Calculations on V4S9Br4 (No. 129) with r2SCAN+rVV10 yield a largest spin moment within a sphere of 1.28 μB, a mean spin splitting in the top 1 eV of filled states of 0.006 eV, a mean spin splitting in the bottom 1 eV of empty states of 0.008 eV and a best other order less best altermagnet of 0.2 meV per magnetic atom.
With r2SCAN, we obtain for Li4TiTcO6 (No. 5) a largest spin moment within a sphere of 1.68 μB.
With r2SCAN+U+rVV10, we obtain for TlMgFeCl5 (C2/c) a largest spin moment within a sphere of 3.51 μB.
Calculations on MoPd5Au2 (No. 139) with r2SCAN yield a largest spin moment within a sphere of 0.88 μB.
Calculations on FeSe2O5 (Pbcn) with r2SCAN+U yield a largest spin moment within a sphere of 3.50 μB, a mean spin splitting in the top 1 eV of filled states of 0.016 eV, a mean spin splitting in the bottom 1 eV of empty states of 0.032 eV and a best other order less best altermagnet of 0.7 meV per magnetic atom.
With r2SCAN, we obtain for MnTi4N5 (I4/m) a largest spin moment within a sphere of 3.54 μB.
Calculations on Cm2(CN2)3 (No. 12) with r2SCAN yield a largest spin moment within a sphere of 6.46 μB.
Calculations on C3H3MnNaO6 (P213) with r2SCAN+U+rVV10 yield a largest spin moment within a sphere of 4.30 μB, a mean spin splitting in the top 1 eV of filled states of 0.002 eV, a mean spin splitting in the bottom 1 eV of empty states of 0.012 eV and a best other order less best altermagnet of 0.0 meV per magnetic atom.
With r2SCAN, we obtain for AuGe(PO4)2 (C2/m) a largest spin moment within a sphere of 0.43 μB.
With r2SCAN+U, we obtain for Cu3Co3Te2O16 (No. 1) a largest spin moment within a sphere of 0.97 μB.
Experiment gives FePt0.5Ir0.5 (alloy) an ordered moment of 3 μB (powder, for Fe, neutron diffraction). Calculations on Fe2IrPt (No. 139) with r2SCAN yield a largest spin moment within a sphere of 3.29 μB.
With r2SCAN, we obtain for Mo2Fe (I4/mcm) a largest spin moment within a sphere of 1.48 μB.
With r2SCAN+rVV10, we obtain for Cs2RuO3 (No. 190) a largest spin moment within a sphere of 0.87 μB, a mean spin splitting in the top 1 eV of filled states of 0.000 eV, a mean spin splitting in the bottom 1 eV of empty states of 0.00 eV and a best other order less best altermagnet of 0.1 meV per magnetic atom.
When CrN (phase not stated) is measured, the ordered moment is 2.4 μB (for Cr, 77 K). With r2SCAN, we obtain for CrN (chromium nitride) (No. 87) a largest spin moment within a sphere of 1.58 μB and a best other order less best altermagnet of -164 meV per magnetic atom.
With r2SCAN, we obtain for Rb2TcF6 (P-3m1) a largest spin moment within a sphere of 1.73 μB.
Calculations on Bi2MgRuO6 (No. 14) with r2SCAN yield a largest spin moment within a sphere of 1.07 μB and a best other order less best altermagnet of -6.9 meV per magnetic atom.